Formula  Symmetry  Case  expt.  Method  Result
RbCdBiI6  P312  -  -  DFT (r2SCAN)  unit cell dimension a 7.851 Å; lattice constant c 8.073 Å; density ρ 4.501 g/cm3; nearest-neighbor distance averaged over all atoms 3.095 Å; shortest Cd–X distance (X in the first shell) 3.012 Å; longest Cd–neighbour distance in the first coordination sphere 3.012 Å
RhCu2  I4/mmm  -  -  DFT (r2SCAN)  unit cell dimension a 2.641 Å; lattice constant c 10.61 Å; density ρ 10.32 g/cm3; nearest-neighbor distance averaged over all atoms 2.537 Å
α-O  C2/m  at 1.5 GPa  O2 (α, C2/m) at ambient pressure: density = 1.53 g/cm³ (crystallographic)  HSE06+D3  unit cell dimension a 5.694 Å; lattice constant c 4.080 Å; density ρ 1.702 g/cm3; shortest O–X distance (X in the first shell) 1.208 Å; longest O–neighbour distance in the first coordination sphere 1.208 Å; relative change in volume ΔV/V_0 -17.21 %
TiSnPtS₆  P3m1, no. 156  -  -  r²SCAN+D3(BJ)  unit cell dimension a 3.542 Å; lattice constant c 16.90 Å; density ρ 5.010 g/cm3; nearest-neighbor distance averaged over all atoms 2.458 Å; shortest S–X distance (X in the first shell) 2.386 Å; longest S–neighbour distance in the first coordination sphere 2.538 Å